orthorhombic LuYIn4Ga2 (Pmm2, No. 25), +2% biaxial strain parallel to (001) by vdW-DF-C09 → density of states within about 0.2 eV of the Fermi energy 0.410 states/eV per atom, strain energy E_s 6.684 meV/atom, mean in-plane stress (negative in compression) 2.242 GPa
rhombohedral Mn3Te4 (R-3m, No. 166), keeping the Pt3Te4 lattice by r2SCAN+rVV10 → density of states within about 0.2 eV of the Fermi energy 0.568 states/eV per atom, spin polarization around the Fermi energy 25.06 %, largest local spin magnetic moment μ_spin 3.739 μB